Computed values

Sr2BiInO6 [R-3] / the Wannier-Mott model (on r²SCAN's masses and permittivity) / radius of the exciton by the Wannier-Mott model 7.1 Å / binding energy of the exciton by the Wannier-Mott model 0.204 eV
gamma-InSe [R3m] / the Wannier-Mott model (on r²SCAN's masses and permittivity) / radius of the exciton by the Wannier-Mott model 57.7 Å / binding energy of the exciton by the Wannier-Mott model 0.016 eV
K2PtTe2 [Immm] / the Wannier-Mott model (on r²SCAN's masses and permittivity) / radius of the exciton by the Wannier-Mott model 6.6 Å / binding energy of the exciton by the Wannier-Mott model 0.181 eV
Ca3SnH2 [Cmcm] / the Wannier-Mott model (on r²SCAN's masses and permittivity) / radius of the exciton by the Wannier-Mott model 35.6 Å / binding energy of the exciton by the Wannier-Mott model 0.018 eV
Li2MgSnSe4 [Pmn21] / the Wannier-Mott model (on r²SCAN's masses and permittivity) / radius of the exciton by the Wannier-Mott model 11.8 Å / binding energy of the exciton by the Wannier-Mott model 0.127 eV
Li2Hg2S3 [I-4m2] / the Wannier-Mott model (on r²SCAN's masses and permittivity) / radius of the exciton by the Wannier-Mott model 30.2 Å / binding energy of the exciton by the Wannier-Mott model 0.035 eV
InSeBr [R3m] / the Wannier-Mott model (on r²SCAN's masses and permittivity) / radius of the exciton by the Wannier-Mott model 17.6 Å / binding energy of the exciton by the Wannier-Mott model 0.076 eV
LiInS2 [P-4m2] / the Wannier-Mott model (on r²SCAN's masses and permittivity) / radius of the exciton by the Wannier-Mott model 14.2 Å / binding energy of the exciton by the Wannier-Mott model 0.108 eV
K2ZnSiSe4 [I-4] / the Wannier-Mott model (on r²SCAN's masses and permittivity) / radius of the exciton by the Wannier-Mott model 12.1 Å / binding energy of the exciton by the Wannier-Mott model 0.125 eV
chalcopyrite CuGaS2 [I-42d] / the Wannier-Mott model (on r²SCAN's masses and permittivity) / radius of the exciton by the Wannier-Mott model 30.4 Å / binding energy of the exciton by the Wannier-Mott model 0.032 eV
NaInS2 [R-3m] / the Wannier-Mott model (on r²SCAN's masses and permittivity) / radius of the exciton by the Wannier-Mott model 9.2 Å / binding energy of the exciton by the Wannier-Mott model 0.147 eV
Li3As [P63/mmc] / the Wannier-Mott model (on r²SCAN's masses and permittivity) / radius of the exciton by the Wannier-Mott model 21.2 Å / binding energy of the exciton by the Wannier-Mott model 0.052 eV
Li2TeS3 [P21/c] / the Wannier-Mott model (on r²SCAN's masses and permittivity) / radius of the exciton by the Wannier-Mott model 17.5 Å / binding energy of the exciton by the Wannier-Mott model 0.061 eV
Cu2Al2Se3S [C2] / the Wannier-Mott model (on r²SCAN's masses and permittivity) / radius of the exciton by the Wannier-Mott model 25.6 Å / binding energy of the exciton by the Wannier-Mott model 0.043 eV
KInS2 [I4/mcm] / the Wannier-Mott model (on r²SCAN's masses and permittivity) / radius of the exciton by the Wannier-Mott model 10.2 Å / binding energy of the exciton by the Wannier-Mott model 0.150 eV
Li2MgSnTe4 [I-4] / the Wannier-Mott model (on r²SCAN's masses and permittivity) / radius of the exciton by the Wannier-Mott model 14.9 Å / binding energy of the exciton by the Wannier-Mott model 0.080 eV
montroydite (HgO) [Pnma] / the Wannier-Mott model (on r²SCAN's masses and permittivity) / radius of the exciton by the Wannier-Mott model 6.8 Å / binding energy of the exciton by the Wannier-Mott model 0.188 eV
Li2TlAlS4 [Pmn21] / the Wannier-Mott model (on r²SCAN's masses and permittivity) / radius of the exciton by the Wannier-Mott model 9.5 Å / binding energy of the exciton by the Wannier-Mott model 0.154 eV
Ga3PTe3 [Pc] / the Wannier-Mott model (on r²SCAN's masses and permittivity) / radius of the exciton by the Wannier-Mott model 75.4 Å / binding energy of the exciton by the Wannier-Mott model 0.009 eV
Zn2SnTe4 [I-4] / the Wannier-Mott model (on r²SCAN's masses and permittivity) / radius of the exciton by the Wannier-Mott model 59.7 Å / binding energy of the exciton by the Wannier-Mott model 0.013 eV
Cu2BeSiSe4 [I-4] / the Wannier-Mott model (on r²SCAN's masses and permittivity) / radius of the exciton by the Wannier-Mott model 31.3 Å / binding energy of the exciton by the Wannier-Mott model 0.030 eV
ZnGa3Sb3Te [Pmm2] / the Wannier-Mott model (on r²SCAN's masses and permittivity) / radius of the exciton by the Wannier-Mott model 218.6 Å / binding energy of the exciton by the Wannier-Mott model 0.002 eV
LiCu3O2 [Pccm] / the Wannier-Mott model (on r²SCAN's masses and permittivity) / radius of the exciton by the Wannier-Mott model 11.2 Å / binding energy of the exciton by the Wannier-Mott model 0.089 eV
CuGaAlSbTe2 [Imm2] / the Wannier-Mott model (on r²SCAN's masses and permittivity) / radius of the exciton by the Wannier-Mott model 97.4 Å / binding energy of the exciton by the Wannier-Mott model 0.007 eV
ε-GaSe / the Wannier-Mott model (on r²SCAN's masses and permittivity) / radius of the exciton by the Wannier-Mott model 22.1 Å / binding energy of the exciton by the Wannier-Mott model 0.057 eV
stannite Cu2ZnGeS4 [I-42m] / the Wannier-Mott model (on r²SCAN's masses and permittivity) / radius of the exciton by the Wannier-Mott model 36.8 Å / binding energy of the exciton by the Wannier-Mott model 0.024 eV
LiInPo2 [I-42d] / the Wannier-Mott model (on r²SCAN's masses and permittivity) / radius of the exciton by the Wannier-Mott model 53.1 Å / binding energy of the exciton by the Wannier-Mott model 0.016 eV
Ag7(PO4)Te2 [R3] / the Wannier-Mott model (on r²SCAN's masses and permittivity) / radius of the exciton by the Wannier-Mott model 15.2 Å / binding energy of the exciton by the Wannier-Mott model 0.080 eV
CuInTe2 [I-42d] / the Wannier-Mott model (on r²SCAN's masses and permittivity) / radius of the exciton by the Wannier-Mott model 178.1 Å / binding energy of the exciton by the Wannier-Mott model 0.003 eV
MgSnN2 [I-42d] / the Wannier-Mott model (on r²SCAN's masses and permittivity) / radius of the exciton by the Wannier-Mott model 24.5 Å / binding energy of the exciton by the Wannier-Mott model 0.053 eV
CsAg3S2 [C2/m] / the Wannier-Mott model (on r²SCAN's masses and permittivity) / radius of the exciton by the Wannier-Mott model 18.8 Å / binding energy of the exciton by the Wannier-Mott model 0.061 eV
CdHTeF [P6cc] / the Wannier-Mott model (on r²SCAN's masses and permittivity) / radius of the exciton by the Wannier-Mott model 35.9 Å / binding energy of the exciton by the Wannier-Mott model 0.033 eV